With HSE, we obtain for the V_O–Al_Ga center in InGaZnO4 (P2/m) (cation-ordered model, O sublattice site surrounded by 1 Ga + 3 In at 2.15 Å on average, spin moment 1 μB at charge +1 and 0 μB at charge 0, higher-energy local minimum at charge 0) (remark: one charge is never the lowest (negative U); the pair isn't bound at some charges; from an extrapolated curve; such values missed their lab check) a reorganization energy in charge state 0, from the optimized geometry of charge state +1 of 0.71 eV and a Huang–Rhys S of the final charge state 0 after a vertical transition at the geometry of charge state +1 of 27.
With DD-r²SCAN, we obtain for interstitial Mo in monoclinic HfO2 (P21/c) (net spin 2 μB at charge +4 and 1 μB at charge +3) (remark: the spin is unsure; an unsure charge correction; such values missed their lab check) a reorganization energy in charge state +4, from the optimized geometry of charge state +3 of 0.87 eV, a Huang–Rhys S of the final charge state +4 after a vertical transition at the geometry of charge state +3 of 20, an accepting-mode phonon energy ħΩ for charge state +4, along the +4/+3 configuration coordinate of 36 meV, a reorganization energy in charge state +3, from the optimized geometry of charge state +4 of 0.88 eV, a Huang–Rhys S of the final charge state +3 after a vertical transition at the geometry of charge state +4 of 20 and an accepting-mode phonon energy ħΩ for charge state +3, along the +4/+3 configuration coordinate of 36 meV.
Calculations on the point defect Hg_Zr in baddeleyite (ZrO2) (N↑ − N↓ equivalent to 0 μB at q = 0 and 1 μB at q = -1, higher-lying local minimum at q = 0) with HSE (remark: a lower electronic state was found; one charge is never the lowest (negative U); such values missed their lab check) yield a reorganization energy in charge state 0, from the optimized geometry of charge state -1 of 0.98 eV, a Huang–Rhys S of the final charge state 0 after a vertical transition at the geometry of charge state -1 of 27, an accepting-mode phonon energy ħΩ for charge state 0, along the 0/-1 configuration coordinate of 30 meV, a reorganization energy in charge state -1, from the optimized geometry of charge state 0 of 1.19 eV, a Huang–Rhys S of the final charge state -1 after a vertical transition at the geometry of charge state 0 of 38 and an accepting-mode phonon energy ħΩ for charge state -1, along the 0/-1 configuration coordinate of 26 meV.
With DD-r²SCAN, we obtain for the point defect As_N in beta-Si3N4 (P63/m) (N site surrounded by 3 Si atoms averaging 1.73 Å away, m_tot(q = +2) = 0 μB, m_tot(q = +1) = 1 μB) (remark: one charge is never the lowest (negative U); such values missed their lab check) a reorganization energy in charge state +2, from the optimized geometry of charge state +1 of 1.33 eV, a Huang–Rhys S of the final charge state +2 after a vertical transition at the geometry of charge state +1 of 30, an accepting-mode phonon energy ħΩ for charge state +2, along the +2/+1 configuration coordinate of 39 meV, a reorganization energy in charge state +1, from the optimized geometry of charge state +2 of 1.97 eV, a Huang–Rhys S of the final charge state +1 after a vertical transition at the geometry of charge state +2 of 75 and an accepting-mode phonon energy ħΩ for charge state +1, along the +2/+1 configuration coordinate of 24 meV.
Calculations on Ca on Al's site in wurtzite AlN (P63mc) (net spin 2 μB at charge +1 and 1 μB at charge 0) with r²SCAN (remark: from an extrapolated curve; such values missed their lab check) yield a reorganization energy in charge state +1, from the optimized geometry of charge state 0 of 0.37 eV and a Huang–Rhys S of the final charge state +1 after a vertical transition at the geometry of charge state 0 of 6.2.
Calculations on the point defect Ir_i in Si-I (spin state with total moment 0 μB for defect charge +1 and 1 μB for defect charge 0) with HSE (remark: the spin is unsure; such values missed their lab check) yield a reorganization energy in charge state +1, from the optimized geometry of charge state 0 of 0.12 eV, a Huang–Rhys S of the final charge state +1 after a vertical transition at the geometry of charge state 0 of 7.4, an accepting-mode phonon energy ħΩ for charge state +1, along the +1/0 configuration coordinate of 16 meV, a reorganization energy in charge state 0, from the optimized geometry of charge state +1 of 0.11 eV, a Huang–Rhys S of the final charge state 0 after a vertical transition at the geometry of charge state +1 of 8.0 and an accepting-mode phonon energy ħΩ for charge state 0, along the +1/0 configuration coordinate of 14 meV.
With HSE, we obtain for the point defect Si_N in wurtzite GaN (N↑ − N↓ equivalent to 1 μB at q = +2 and 2 μB at q = +1, higher-lying local minimum at q = +2) (remark: one charge is never the lowest (negative U); the same atoms are lower as another defect; such values missed their lab check) a reorganization energy in charge state +2, from the optimized geometry of charge state +1 of 0.43 eV, a Huang–Rhys S of the final charge state +2 after a vertical transition at the geometry of charge state +1 of 11, an accepting-mode phonon energy ħΩ for charge state +2, along the +2/+1 configuration coordinate of 30 meV, a reorganization energy in charge state +1, from the optimized geometry of charge state +2 of 0.54 eV, a Huang–Rhys S of the final charge state +1 after a vertical transition at the geometry of charge state +2 of 13 and an accepting-mode phonon energy ħΩ for charge state +1, along the +2/+1 configuration coordinate of 36 meV.
Calculations on the point defect Ir_Ge in diamond-cubic Ge (Fd-3m) (spin state with total moment 0 μB for defect charge +1 and 1 μB for defect charge 0) with r²SCAN (remark: such values missed their lab check) yield a reorganization energy in charge state +1, from the optimized geometry of charge state 0 of 0.02 eV, a Huang–Rhys S of the final charge state +1 after a vertical transition at the geometry of charge state 0 of 0.94, an accepting-mode phonon energy ħΩ for charge state +1, along the +1/0 configuration coordinate of 20 meV, a reorganization energy in charge state 0, from the optimized geometry of charge state +1 of 0.02 eV, a Huang–Rhys S of the final charge state 0 after a vertical transition at the geometry of charge state +1 of 0.95 and an accepting-mode phonon energy ħΩ for charge state 0, along the +1/0 configuration coordinate of 20 meV.